DFT results

According to RPBE//r²SCAN+rVV10, the etch step (*Ge)GeF3 + H2O(g) → *GeH + GeF3(OH)(g) (H2O breaking the last Ge-Ge back bond; once the site has reacted with 2 HF) on Ge(111) with a monolayer of H (one on each outermost Ge atom) (1.25 nm² supercell) (remark: r2SCAN+rVV10 missed its lab check on barriers; may include the relief of strain in an etched pit) has a reverse barrier from the adsorbed products of 1.40 eV.